{"formula": "(001) LiTi2Ir3 surface", "sg": "P4/mmm", "xc": "the study of adsorption in HSE06+D4 (starting from r2SCAN's structures)", "remark": "on one of two sides that nearly tie", "adsorption energy of hydrogen from HSE06 with the D4 dispersion correction [eV]": -1.27}
{"formula": "(01-12) delafossite AgInO2 surface", "sg": "R-3m", "xc": "the study of adsorption in HSE06+D4 (starting from r2SCAN's structures)", "remark": "at this coverage", "adsorption energy of hydrogen from HSE06 with the D4 dispersion correction [eV]": -0.197}
{"formula": "(10-17) PtCu6 surface", "sg": "R-3m", "xc": "the study of adsorption in HSE06+D4 (starting from r2SCAN's structures)", "adsorption energy of hydrogen from HSE06 with the D4 dispersion correction [eV]": -0.50, "E_ads of CO (HSE06+D4) [eV]": -1.89, "hydrogen adsorption energy minus CO adsorption energy from HSE06 with the D4 dispersion correction [eV]": 1.38}
{"formula": "(10-10) NiCuSb2 surface", "sg": "P-3m1", "xc": "the study of adsorption in HSE06+D4 (starting from r2SCAN's structures)", "adsorption energy of hydrogen from HSE06 with the D4 dispersion correction [eV]": 0.04, "E_ads of CO (HSE06+D4) [eV]": -0.73, "hydrogen adsorption energy minus CO adsorption energy from HSE06 with the D4 dispersion correction [eV]": 0.77}
{"formula": "(10-10) 413 MAX phase AlTi4N3 surface", "xc": "the study of adsorption in HSE06+D4 (starting from r2SCAN's structures)", "adsorption energy of hydrogen from HSE06 with the D4 dispersion correction [eV]": -0.92, "adsorption energy of nitrogen from HSE06 with the D4 dispersion correction [eV]": -2.09, "HSE06+D4 adsorption energy difference (H minus N) [eV]": 1.17}
{"formula": "(010) Cu2ZnSiSeS3 surface", "sg": "Cm", "xc": "the study of adsorption in HSE06+D4 (starting from r2SCAN's structures)", "remark": "at this coverage", "adsorption energy of hydrogen from HSE06 with the D4 dispersion correction [eV]": 0.69}
{"formula": "Hf5ZrN6", "sg": "C2/m", "case": "(10-1) surface", "xc": "the study of adsorption in HSE06+D4 (starting from r2SCAN's structures)", "adsorption energy of hydrogen from HSE06 with the D4 dispersion correction [eV]": -0.76}
{"formula": "(001) stannite Cu2CdGeSe4 surface", "case": "slab: large", "xc": "the study of adsorption in HSE06+D4 (starting from r2SCAN's structures)", "adsorption energy of hydrogen from HSE06 with the D4 dispersion correction [eV]": 1.209}